Simulation summary

Calculations on the gas-phase addition reaction of MoO2Cl2 with N2H4 giving MoO(NH2NH)(OH)Cl2 with transition-state theory with Eckart tunneling on ωB97M-V//ωB97X-D3(BJ) (remark: not checked against measurements; may be far slower at low pressure) yield a log10(k∞/k_coll) at 100 °C of -14.4, a log10(k∞/k_coll) at 200 °C of -12.7, a log10(k∞/k_coll) at 300 °C of -11.6 and a log10(k∞/k_coll) at 400 °C of -10.7.
Calculations on Zn on In's site in InGaZnO4 (space group P2/m) (Ga and Zn ordered in rows, charge +1, spin 1, on the In site with 6 O at a mean 2.19 Å, about Cs symmetry, nucleus: In with 6 O at 2.16 to 2.23 Å, 3.86 Å from the atom with the most spin, mean of 2 alike) with DD-PBE0 on HSE06 geometries yield a NQCC of ¹¹⁵In of 149 MHz and a Voronoi atomic spin population ρ of -0.002 electrons.
With ωB97M-V//ωB97X-D3(BJ), we obtain for gaseous CuCp(py) (name: (cyclopentadienyl)(pyridine)copper) (remark: not checked against measurements; the double hybrid and the other functionals disagree) a vertical IP of 6.60 eV and an adiabatic ionization potential of 6.51 eV.
Calculations on an In atom (bonded to 6 O; 3.34 Å from the defect) at interstitial H (charge +1; as a hydroxyl; nearest metals Zn at 2.5 Å, In at 2.6 Å, Ga at 2.6 Å, In at 3.3 Å and Ga at 3.4 Å) in amorphous In-Ga-Zn oxide (In:Ga:Zn = 4:2:3) with LAK on r2SCAN geometries (remark: such values missed their lab check, which had only other elements; a learned potential made the glass; includes a lasting rearrangement of the glass) yield a ¹¹⁵In quadrupolar coupling constant C_Q of -206 MHz.
Calculations on interstitial O next to interstitial O in beta-Ga2O3 (space group C2/m) (charge +1, spin 1/2, about C1 symmetry, nucleus: O with 1 O at 1.31 Å and 1 Ga at 2.02 Å, part of the defect and with the most spin) with r2SCAN on HSE06 geometries (remark: this charge is never the stable one; in a test radical the isotropic part was over 25% off the all-electron value) yield a ¹⁷O isotropic hyperfine coupling constant of -70.2 MHz and an anisotropic ¹⁷O hyperfine coupling constant b (A∥ = a + 2b) of -88.2 MHz.
Calculations on a-HfO2 (6.7 OH/nm²) with 3.3 HF/nm² adsorbed (simulation cell with a 1.20 nm² cross-section parallel to the surface) with r2SCAN+rVV10 (remark: a rebuilt layer, which a real surface needn't reach; from a provisional projection; one patch of a glass that a learned potential made) yield a bond-averaged H-O ICOHP for added H atoms with O coordination number 1 of -9.24 eV and an average H–O ICOBI of added H atoms coordinated to 1 O of 0.75.
With rev-vdW-DF2, we obtain for the band of the rock of CH3 bonded to Si (mixed with the motion of the slab's own bonds; antisymmetric Si-C stretch of CH3 bonded to Si; the 3rd highest in wavenumber of 3 such; one mode per cell) at the reacting site after the step O-H* + O-SiMe2(NMe2)* → (O)2SiMe2* + HNMe2 (earlier: SiMe2(NMe2)2 binds at O-H and loses NMe2 as HNMe2) on OH-terminated amorphous SiO2 (4.1 OH nm⁻²) (cell covering 1.5 square nanometres) (remark: not checked against measurements; one small patch, and a learned potential made the glass; the product may have lower forms; less sure, as it couples to atoms that were held) an infrared intensity I⊥ (per cell, field perpendicular to the surface plane) of 1.8 km/mol.
With HSE06, we obtain for a cobalt interstitial (Co_i) in wurtzite GaN (space group P63mc) (charge +1, spin 1, about C3v symmetry, nucleus: N with 4 Ga at 1.94 to 2.06 Å and 1 Co at 2.13 Å, 2.13 Å from the atom with the most spin, mean of 3 alike) a p-orbital spin population in the atom's PAW sphere of 0.005 electrons.
With PBEsol, we obtain for h-BN-like AlN constrained to flat layers with 8.33% cation-site Y forming continuous columns along [0001] (fully relaxed Al44Y4N48 supercell) (remark: not checked against measurements) an energy referenced to the wurtzite polymorph of 240.0 meV per formula unit.
With r2SCAN+rVV10, we obtain for a free-standing (110) film of 3 cation layers cut from zinc blende (F-43m) AlN (orientation given in the axes of a 4.4 × 4.4 × 4.4 Å cell, both faces clean) (remark: not checked against measurements) a separation of cation layers 1 and 2 (layer 1 outermost, mean of the two faces) of 1.383 angstrom.
Calculations on an oxygen interstitial adjacent to an oxygen interstitial (O_i–O_i) in beta-Si3N4 (C1 geometry, q = 0) with PBEsol at r2SCAN's lattice (remark: further local modes may be missing) yield a 2nd smallest bond length r(O–Si) at the defect centre of 1.614 angstrom, a length of the shortest O–Si bond at the defect center of 1.591 angstrom and a N–N bond length at the defect of 1.250 angstrom.
With rev-vdW-DF2//r2SCAN+rVV10, we obtain for the etch step *TiBr + *Br → TiBr2(g) (the Ti is an adatom, and takes Br from the terrace) on Ti(0001) with a terrace Br coverage of 3.4 nm⁻² (simulation cell with a 1.19 nm² cross-section parallel to the surface) (remark: not checked against measurements; a higher saddle may lie on the way; its electronic state is in doubt; r2SCAN+rVV10's magnetism here may be an artefact; the open-shell product is less sure) an overall barrier height with desorption, max(Ej − Ei) for state j after state i of 5.16 eV.
Calculations on Ti substituting for Al at the Σ3 (112)[1-10] symmetric tilt grain boundary in CsCl-type IrAl (one solute atom per 0.88 nm²) with r2SCAN (remark: not checked against measurements) yield a minimum segregation energy over all sites, relative to a substitutional site in bulk IrAl (negative if bound) of -0.29 eV.
Calculations on a 4-atom Cu cluster on bare Si0.5Ge0.5(100), with buckled dimers (p(2×2)) (minimum-energy configuration found, non-reacted with the surface) with rev-vdW-DF2 (remark: the same calculation in r2SCAN+rVV10 missed its lab check) yield a −E_form per atom of the adsorbed cluster, relative to isolated adatoms (positive = stable) of 0.57 eV, an energy per atom relative to the bulk metal of 0.57 eV, a binding energy per atom relative to free atoms (positive = bound) of 3.03 eV and an E_2 + E_2 − EN (adsorbed clusters, N the total number of atoms) of 0.54 eV.
Calculations on one niobium atom on free-standing graphene with a six-atom hole (one ring) whose 6 rim atoms each carry one fluorine atom (at its adsorption site) with r2SCAN+rVV10 yield a Bader charge of Nb of 1.04 e, a Nb magnetic moment (Hirshfeld) of 2.52 Bohr magnetons, a total spin moment M_tot of 3 Bohr magnetons, a minimum Nb–C separation of 2.04 angstrom and a minimum Nb–F separation of 2.29 angstrom.
Calculations on the loss of SiI2 from adsorbed cyclo[CH(SiI2)CHCHCHCH] to give Cp(ads) and SiI2(ads) on C49-TiSi2(021) terminated by silicon (cell setting a < c < b) with r2SCAN+rVV10//rev-vdW-DF2 (remark: the same calculation in rev-vdW-DF2 missed its lab check) yield an activation energy from the adsorbed reactant of 1.42 eV.